DFT results

DFT (PBEsol) gives trigonal GdPdCd in P31m an a-axis lattice constant of 7.533 Å and a lattice parameter c of 3.898 Å.
DFT (r2SCAN) predicts that Pt substituting for Cu in AgCuIn4 in Fmmm (1 in 4) has an a-axis lattice constant of 9.556 Å, a lattice constant b of 9.470 Å, a lattice parameter c of 11.29 Å, an average bond length at the dopant site (10 nearest neighbors) of 2.854 Å and a relative variation of the volume per atom of 0.563 %.
r2SCAN+rVV10 predicts that As at the Mo position (As(Mo)) in α-MoTe2 (1 out of 8) has an a-axis lattice constant of 3.603 Å, a lattice parameter c of 14.07 Å, an average bond length at the dopant site (6 nearest neighbors) of 2.731 Å and a relative variation of the volume per atom of 1.985 %.
rVV10 predicts that monoclinic NbFeSe2 in P21/c has an a-axis lattice constant of 7.633 Å, a lattice constant b of 6.141 Å and a lattice parameter c of 7.910 Å.
DFT (r2SCAN) predicts that tetragonal Cr2Fe5 in I4/mmm has an a-axis lattice constant of 2.850 Å, a lattice parameter c of 19.87 Å, a mass density of 7.888 g cm⁻³, a ⟨d_NN⟩ of 2.450 Å and a shortest interatomic distance d_min of 2.408 Å.
DFT (r2SCAN) gives tetragonal Na2NiH4 in I4/mmm an a-axis lattice constant of 3.454 Å and a lattice parameter c of 11.26 Å.
DFT (r2SCAN) gives monoclinic Ga7As2Sb5 in Cm an a-axis lattice constant of 7.359 Å, a lattice constant b of 4.249 Å and a lattice parameter c of 24.40 Å.
DFT (r2SCAN) predicts that N at the C position (N(C)) (site 2 of 8) in monoclinic WSi7C8 in Pm (1 out of 16) has an a-axis lattice constant of 5.408 Å, a lattice constant b of 3.059 Å, a lattice parameter c of 10.30 Å, an average bond length at the dopant site (4 nearest neighbors) of 1.930 Å and a relative variation of the volume per atom of -0.634 %.
DFT (r2SCAN) gives Li at the Ag position (Li(Ag)) in orthorhombic PtAg2Cu3 in Pmmm (1 out of 12) an a-axis lattice constant of 2.737 Å, a lattice constant b of 3.757 Å, a lattice parameter c of 8.178 Å, an average bond length at the dopant site (12 nearest neighbors) of 2.709 Å and a relative variation of the volume per atom of -0.865 %.
DFT (PBEsol) predicts that Pd at the Pt position (Pd(Pt)) (site 2 of 2) in tetragonal IrPt4Ni5 in P4/mmm (with 6.25% palladium) has an a-axis lattice constant of 2.668 Å, a lattice parameter c of 17.81 Å, an average bond length at the dopant site (12 nearest neighbors) of 2.633 Å and a relative variation of the volume per atom of -0.106 %.
r2SCAN+D3(BJ) predicts that HfTaSe in P4/nmm has an a-axis lattice constant of 3.479 Å, a lattice parameter c of 9.780 Å, a mass density of 12.30 g cm⁻³, a ⟨d_NN⟩ of 2.739 Å and a mean layer spacing of 9.780 Å.
DFT (r2SCAN) predicts that tetragonal PdCu2Au4 in P4/mmm has an a-axis lattice constant of 3.988 Å, a lattice parameter c of 7.222 Å, a mass density of 14.77 g cm⁻³, a ⟨d_NN⟩ of 2.650 Å, an average distance from Au to its 8 nearest neighbors of 2.748 Å and an average distance from Cu to its 8 nearest neighbors of 2.692 Å.